Compound; Space group; System; Theory; Remark; Result
Ag₂GeMgTe₄; I4̄, No. 82; -; r2SCAN; -; volume 32 Å³/atom
O₁₃V₆; C2/m, No. 12; -; r²SCAN+U; -; bulk modulus 177 GPa
BRu₃Ta; Pm3̄m, No. 221; -; r2SCAN; -; formation energy -0.3 eV/atom
ordered SnTe₀.₂S₀.₈; Cmc2₁, No. 36; -; r2SCAN; -; "density 5.12 g/cm³; energy above competing phases 25 meV/atom; cohesive energy 3.46 eV/atom"
MgNiO3; R-3; temperature: 300; Boltzmann equation in r²SCAN+U; -; "mean lattice thermal conductivity in r2SCAN+U at 300 K 24.5 W/(m K); lattice thermal conductivity in its worst direction at 300 K by the Boltzmann equation in r2SCAN+U 18.83 W/(m K); ratio of the best direction's lattice thermal conductivity to the worst's at 300 K by the Boltzmann equation in r2SCAN+U 1.45; mean width of the phonons, as a share of their frequency, at 300 K by the Boltzmann equation in r2SCAN+U 0.72 %; share of the lattice thermal conductivity that is tunnelling between modes at 300 K by the Boltzmann equation in r2SCAN+U 1.07 %"
Hf2Ru3Sb2; R3m; -; HSE06; -; computed least direct gap 1.18 eV
GaSn₉(100) surface; I4̄, No. 82; -; r2SCAN; -; work function 4.2 eV
Ca₂O₉PbZr₃; Pnma, No. 62; -; r2SCAN; -; "density 5.86 g/cm³; energy above competing phases 21 meV/atom; cohesive energy 6.60 eV/atom"
BiGaO3; R3c; -; HSE06; -; "computed least direct gap 4.57 eV; computed band gap with spin-orbit coupling 4.03 eV; density 8.89 g/cm³"
Ge₂Te₃; R3̄m, No. 166; spin-orbit: if heavy; Eliashberg theory (on r²SCAN's linear response, with PBEsol's spin-orbit correction); -; "superconducting temperature by isotropic Eliashberg theory in r2SCAN, with any correction for spin-orbit coupling 5.2 K; superconducting temperature by anisotropic Eliashberg theory in r2SCAN, with any correction for spin-orbit coupling 5.4 K; electron-phonon coupling λ 1.04; logarithmic mean energy of the phonons that couple 7.2 meV; Sommerfeld coefficient γ in r2SCAN, with any correction for spin-orbit coupling 14.64 mJ/(mol K²); London penetration depth without defects in r2SCAN, with any correction for spin-orbit coupling 72 nm"
CdO₃Si; C2/c, No. 15; wavelength: 248, thickness: 2000, diameter: 80, bias: 5, gap: HSE06, bands: semilocal; a photodiode's simulation (drift-diffusion, with HSE06's gap and AMSET on r²SCAN's bands); -; "photodiode bandwidth 0.28 GHz; quantum efficiency at 248 nm 80 %; bandwidth-efficiency product 0.22 GHz; saturation current density 99.9 A/cm²"
As₇LiNa₆S₁₄Sc₁₄; R3̄, No. 148; start: r²SCAN, carriers: electrons; G0W0@r²SCAN, with spin-orbit coupling where it matters, averaged at 300 K, over all directions; -; mean electron mass by G0W0 0.51 mₑ
O₆PoTi₂; Pbcn, No. 60; -; HSE06, of the electrons alone, at long wavelengths; -; "refractive index 2.516; birefringence 0.118"
AsSScSe₂; Pnma, No. 62; -; HSE06 with spin-orbit coupling where it matters, over all directions; -; mean electron effective mass 0.43 m_e
BaCaS₄SeSnSr₂; Cmc2₁, No. 36; -; at 0 K, r²SCAN+rVV10; -; "largest clamped Pockels coefficient r 35.47 pm/V; clamped n³r in the best direction 538.4 pm/V; largest clamped n³r over the permittivity along the field 24.25 pm/V"
Ni4Be5Si2; P-3m1; -; PBEsol; -; "shear modulus 91 GPa; Young's modulus 234 GPa"
Mg₄O₁₀Ti₃; P1̄, No. 2; -; r2SCAN; -; formation energy -3.2 eV/atom
Pm₃Zn₂; P4/mmm, No. 123; -; r2SCAN; -; "density 7.14 g/cm³; energy above competing phases 11 meV/atom; states at Fermi level 0.90 per eV per atom"
Zr6ON2; Pnnm; (101) surface; r2SCAN; -; surface energy 2.2 J/m2
O₂₁Sc₄Si₆Y₂; C2/m, No. 12; -; r2SCAN; -; "density 3.62 g/cm³; energy above competing phases 7 meV/atom; cohesive energy 6.85 eV/atom"
TlAg4In3S8; P-4m2; (001) surface; r²SCAN+rVV10; may be polar; surface energy 1.1 J/m2
BiInS₄Tl₂; R3̄m, No. 166; -; r2SCAN; -; bulk modulus 49 GPa
GeN₄TiZn₂; Pc, No. 7; gap: HSE06, wavelength: 589, thickness: 500; r²SCAN with independent particles and HSE06's gap; -; "spread of the onset of absorption between polarisations 0.11 eV; absorption coefficient at 589 nm 0.00 per μm; limiting solar efficiency of a film 500 nm thick 0.0 %; electronic permittivity by independent particles 5.79; Abbe number 21.3"
Ba₂BiHgO₆; Fm3̄m, No. 225; -; G0W0@r²SCAN; -; "narrowing of the bands at the Fermi level by G0W0 from r2SCAN -16 %; occupied bandwidth by G0W0 from r2SCAN 7.19 eV; quasiparticle weight Z at the Fermi level by G0W0 from r2SCAN 0.63"
I₂Pd₂Se; P4₁2₁2, No. 92; -; r2SCAN; -; bulk modulus 28 GPa
Li₅O₈V₃; C2/m, No. 12; -; r²SCAN+U, at 300 K with vibrations; -; volume at 300 K with vibrations by r2SCAN+U 8.71 Å³ per atom
CaF₄Sn; Amm2, No. 38; -; a learned potential, harmonic, on a structure that the potential relaxed and DFT didn't; -; "lowest optical phonon at Γ (negative if imaginary) by a learned potential 26 cm⁻¹; highest phonon at Γ without the LO shift by a learned potential 375 cm⁻¹; lowest phonon among the waves that double the cell (negative if imaginary) by a learned potential -92 cm⁻¹; most imaginary phonon (negative, or 0 if there is none) by a learned potential -92 cm⁻¹; top of the phonon spectrum by a learned potential 430 cm⁻¹"
B₄Cs₅O₁₂Sc₂Tl; P1̄, No. 2; -; r2SCAN; -; lattice thermal conductivity in its best direction at 300 K by the Boltzmann equation in r2SCAN 0.69 W/(m K)
LaBiZnThO3; P4/nmm; temperature: 300; Boltzmann equation in PET-MAD, on a structure that the potential relaxed and DFT didn't; -; "mean lattice thermal conductivity at 300 K by the Boltzmann equation in a learned potential 2.46 W/(m K); lattice thermal conductivity in its best direction at 300 K by the Boltzmann equation in a learned potential 3.26 W/(m K); lattice thermal conductivity in its worst direction at 300 K by the Boltzmann equation in a learned potential 0.86 W/(m K); ratio of the best direction's lattice thermal conductivity to the worst's at 300 K by the Boltzmann equation in a learned potential 3.81; mean lattice thermal conductivity with one isotope of each element at 300 K by the Boltzmann equation in a learned potential 2.47 W/(m K); mean width of the phonons, as a share of their frequency, at 300 K by the Boltzmann equation in a learned potential 3.19 %"
NTi₃(101̄0) surface; R3̄c, No. 167; -; r2SCAN; -; surface energy 2.5 J/m2
Cu3Sn2Si3P6; I-43m; -; HSEsol; -; net magnetic moment 0.0 μB/atom
B₂LuO₆Y; R3̄, No. 148; wavelength: 589; HSE06 with independent particles; -; "absorption coefficient at 589 nm on HSE06's bands 0 per μm; electronic permittivity by independent particles on HSE06's bands 3.01; Abbe number on HSE06's bands 67.6"